Calculations on Ti2GeSi2 [Immm] (on the lattice of Ti2PtSi2) with PBEsol yield a DOS within ~0.2 eV of E_F of 0.692 states/eV per atom, a direction-averaged Drude plasma frequency of 4.751 eV and a ⟨ρλ⟩ (orientational average) of 10.01 10⁻¹⁶ Ω m².
Calculations on TiMo3Si2C6 [P3m1] (uniaxial [0001] strain of +0.75%) with r²SCAN yield a V/N of 12.0 Å^3/atom.
With PBEsol, we obtain for WVSi2C4 [P3m1] (remark: without LO-TO splitting) a highest phonon wavenumber at q = 0 (without LO–TO splitting) of 786 1/cm.
Calculations on WPt2Ni2 [C2/m] with PBEsol+SOC yield a DOS within ~0.2 eV of E_F of 0.758 states/eV per atom.
Calculations on ordered VS0.5SeTe0.5 [P3m1] with LDA (remark: doubtful) yield a V/N of 18.9 Å^3/atom.
With LDA, we obtain for Ni2CuAl [I4/mmm] (biaxially strained by -1% in the (001) plane) a V/N of 10.8 Å^3/atom.
Calculations on dreyerite (BiVO4) with PBEsol yield a softest optical mode frequency at q = 0 (negative if unstable) of 70.13 1/cm.
Calculations on SrLaLiSSe2 [Cmcm] with r²SCAN yield a relative permittivity ε_r (electronic contribution, averaged over directions) of 5.439 and a directionally averaged long-wavelength refractive index of 2.332.